Task: estimate the transition-state theory with Eckart tunneling on PW6B95-D3(BJ)//ωB97X-D3(BJ) result for the gas-phase ligand exchange Ir(acac)(CO)2 + AlCl3 → IrCl(CO)2 + Al(acac)Cl2 (acac: acetylacetonate) (remark: not checked against measurements; in ωB97M-V at 300 °C it's limited by collisions, so only an upper bound; overstated, as the saddle lies below the reactants).
Answer: common logarithm of the high-pressure limiting rate coefficient in cm³ molecule⁻¹ s⁻¹ at 100 °C -9.6, common logarithm of the high-pressure limiting rate coefficient in cm³ molecule⁻¹ s⁻¹ at 200 °C -9.6, common logarithm of the high-pressure limiting rate coefficient in cm³ molecule⁻¹ s⁻¹ at 300 °C -9.6 and common logarithm of the high-pressure limiting rate coefficient in cm³ molecule⁻¹ s⁻¹ at 400 °C -9.7

Q: What does transition-state theory with Eckart tunneling on PBE0-D3(BJ)//ωB97X-D3(BJ) (ωB97X-V for some structures) give for the gas-phase abstraction Ni(tmeda)Cl2 + SiH3 → Ni(tmeda)Cl + SiH3Cl (tmeda: tetramethylethylenediamine) (remark: not checked against measurements; in ωB97M-V at 300 °C it's limited by collisions, so only an upper bound; overstated, as the saddle lies below the reactants)?
A: The common logarithm of the high-pressure limiting rate coefficient in cm³ molecule⁻¹ s⁻¹ at 100 °C is -9.4, the common logarithm of the high-pressure limiting rate coefficient in cm³ molecule⁻¹ s⁻¹ at 200 °C is -9.3, the common logarithm of the high-pressure limiting rate coefficient in cm³ molecule⁻¹ s⁻¹ at 300 °C is -9.3 and the common logarithm of the high-pressure limiting rate coefficient in cm³ molecule⁻¹ s⁻¹ at 400 °C is -9.3.